Computed values

V5Se4(101) slab [I4/m, #87], 6.2 Å slab; PBEsol; E_vac − E_F: 3.94 eV
ZrCu2Ga(110) slab [Fm-3m, #225], 8.7 Å slab; LDA; E_vac − E_F: 4.70 eV
SrMgAu2Zn2(11-20) slab [P-3m1, #164], 6.7 Å slab; r²SCAN; E_vac − E_F: 3.54 eV
InGaAl2N4(010) slab [C2/m, #12], 7.5 Å slab; PBEsol; E_vac − E_F: 4.55 eV
ScNiAl2(001) slab [Cmcm, #63], 6.6 Å slab; r2SCAN+rVV10; E_vac − E_F: 4.06 eV
Hf4SbAs2P(11-20) slab [P-6m2, #187], 7.5 Å slab; r2SCAN+rVV10; E_vac − E_F: 4.19 eV
NiCuAl3, (11-20) film, about 8 Å thick; LDA; E_vac − E_F: 4.26 eV
LaGa3Al [I4mm], (100) surface, 9.0 Å film; PBEsol; E_vac − E_F: 3.87 eV
Pd8Sn(110) slab [I4/mmm, #139], 5.9 Å slab; PBEsol; E_vac − E_F: 5.06 eV
ordered Sr0.7Ca0.3(001) slab [P-1, #2], 10.2 Å slab; PBEsol; E_vac − E_F: 2.71 eV
RuIn3(100) slab [P42/mnm, #136], 17.5 Å slab; r2SCAN+rVV10; E_vac − E_F: 4.12 eV
MnAu2Sn6 [Immm], (001) surface, 7.1 Å film; r²SCAN; E_vac − E_F: 4.67 eV
CaY2O2(100) slab [I4/mmm, #139], 5.8 Å slab; HSE06; E_vac − E_F: 2.44 eV
Hf6In2N(10-10) slab [P-3m1, #164], 10.8 Å slab; PBEsol; E_vac − E_F: 4.14 eV
indium bismuthide (InBi) [P-6m2, #187], (11-20)-oriented surface, 12.0 Å slab; AM05; E_vac − E_F: 3.61 eV
NiSe [R-3m], sheet, 2 layers; LDA; E_vac − E_F: 4.74 eV
CaAuAl2(001) slab [Cmcm, #63], 14.0 Å slab; r2SCAN+SOC; E_vac − E_F: 4.15 eV
YWB4 [Pbam], (010) surface, 5.8 Å film; PBEsol (remark: doubtful); E_vac − E_F: 4.33 eV
PtAuAgZn(110) slab [P4mm, #99], 8.1 Å slab; HSE06; E_vac − E_F: 4.66 eV
TaNb2Si2(100) slab [P4/mbm, #127], 10.0 Å slab; optB88-vdW; E_vac − E_F: 4.61 eV
Y2Rh2Zn(010) slab [C2/c, #15], 10.6 Å slab; PBEsol; E_vac − E_F: 3.38 eV
SrPdAuAs2 [P4/nmm], (100) surface, 4.5 Å film; vdW-DF3-opt1 (remark: doubtful); E_vac − E_F: 4.09 eV
La2PdAl2(110) slab [C2/m, #12], 8.4 Å slab; rev-vdW-DF2; E_vac − E_F: 3.35 eV
TiNbMo4Ru2(10-10) slab [R-3m, #166], 3.8 Å slab; PBEsol; E_vac − E_F: 4.05 eV